Calculated properties

binary-encounter-Bethe (BEB) theory on G0W0 levels//ωB97X-D3(BJ) predicts that gaseous HfCl3 (name: hafnium trichloride) (remark: not checked against measurements) has a total electron-impact ionization cross section at the peak of 14.5 Å² and an electron energy at the peak of the ionisation cross section of 67 eV.
binary-encounter-Bethe (BEB) theory on Hartree-Fock orbitals with an ωB97M-V threshold predicts that gaseous GeCl3(OH) (name: trichloro(hydroxy)germane) (remark: this method missed its lab check) has a total electron-impact ionization cross section at the peak of 12.8 Å².
binary-encounter-Bethe (BEB) theory on Hartree-Fock orbitals with an ωB97M-V threshold predicts that gaseous SbH2(vinyl) (name: dihydrido(vinyl)antimony) (remark: this method missed its lab check) has a total electron-impact ionization cross section at the peak of 10.3 Å².
binary-encounter-Bethe (BEB) theory on G0W0 levels//ωB97X-D3(BJ) gives gaseous Zr(GeH3)Cl3 (name: trichloro(germyl)zirconium) (remark: not checked against measurements) a total electron-impact ionization cross section at the peak of 19.3 Å² and an electron energy at the peak of the ionisation cross section of 66 eV.
binary-encounter-Bethe (BEB) theory on G0W0 levels//ωB97X-D3(BJ) gives gaseous TaH4 (name: tantalum tetrahydride) (remark: not checked against measurements) a total electron-impact ionization cross section at the peak of 7.71 Å² and an electron energy at the peak of the ionisation cross section of 60 eV.
binary-encounter-Bethe (BEB) theory on Hartree-Fock orbitals with an ωB97M-V threshold gives gaseous Bi(OtBu)3 (name: tris(tert-butoxo)bismuth) (remark: this method missed its lab check) a total electron-impact ionization cross section at the peak of 39.3 Å².
binary-encounter-Bethe (BEB) theory on G0W0 levels//ωB97X-D3(BJ) predicts that gaseous IrCp(CO)(NCMe) (name: (acetonitrile)(carbonyl)(cyclopentadienyl)iridium) (remark: not checked against measurements) has a total electron-impact ionization cross section at the peak of 29.0 Å² and an electron energy at the peak of the ionisation cross section of 74 eV.
binary-encounter-Bethe (BEB) theory on Hartree-Fock orbitals with an ωB97M-V threshold predicts that gaseous InMe2(OPh) (name: dimethyl(phenoxo)indium) (remark: this method missed its lab check) has a total electron-impact ionization cross section at the peak of 23.9 Å².
binary-encounter-Bethe (BEB) theory on G0W0 levels//ωB97X-D3(BJ) gives gaseous MoCp2Br (name: bromobis(cyclopentadienyl)molybdenum) (remark: not checked against measurements) a total electron-impact ionization cross section at the peak of 36.0 Å² and an electron energy at the peak of the ionisation cross section of 66 eV.
binary-encounter-Bethe (BEB) theory on G0W0 levels//ωB97X-D3(BJ) predicts that gaseous LuBr2 (name: lutetium dibromide) (remark: not checked against measurements) has a total electron-impact ionization cross section at the peak of 13.4 Å² and an electron energy at the peak of the ionisation cross section of 62 eV.
binary-encounter-Bethe (BEB) theory on Hartree-Fock orbitals with an ωB97M-V threshold predicts that gaseous SiH2ClI (name: chloroiodosilane) (remark: this method missed its lab check) has a total electron-impact ionization cross section at the peak of 12.0 Å².
binary-encounter-Bethe (BEB) theory on G0W0 levels//ωB97X-D3(BJ) gives gaseous TiF4(C2H4) (name: (ethylene)tetrafluorotitanium) (remark: not checked against measurements) a total electron-impact ionization cross section at the peak of 12.9 Å² and an electron energy at the peak of the ionisation cross section of 100 eV.
binary-encounter-Bethe (BEB) theory on Hartree-Fock orbitals with an ωB97M-V threshold predicts that gaseous PH2(OMe) (name: methoxyphosphine) (remark: this method missed its lab check) has a total electron-impact ionization cross section at the peak of 8.14 Å².
binary-encounter-Bethe (BEB) theory on Hartree-Fock orbitals with an ωB97M-V threshold gives gaseous PH2(OSiMe3) (name: (trimethylsiloxy)phosphine) (remark: this method missed its lab check) a total electron-impact ionization cross section at the peak of 16.7 Å².
binary-encounter-Bethe (BEB) theory on Hartree-Fock orbitals with an ωB97M-V threshold predicts that gaseous GeH3(NiPr2) (name: (diisopropylamino)germane) (remark: this method missed its lab check) has a total electron-impact ionization cross section at the peak of 22.4 Å².
binary-encounter-Bethe (BEB) theory on G0W0 levels//ωB97X-D3(BJ) gives gaseous Zr(OMe)4(OH2) (name: aquatetramethoxozirconium) (remark: not checked against measurements) a total electron-impact ionization cross section at the peak of 27.2 Å² and an electron energy at the peak of the ionisation cross section of 82 eV.